Simulation summary

At the PBEsol level, Sc3Pd2PtSn3 (space group P-6) shows a cell volume per atom of 19 Å³ per atom. According to r²SCAN+D3(BJ), an As(Se) center (site 3 of 3) in Ge2SSe3 (space group Cm) (As doping level: 5.56%) has a calculated widest DOS gap near the Fermi level EF of 1.068 eV and a calculated electronic gap between occupied and empty levels of 1.068 eV.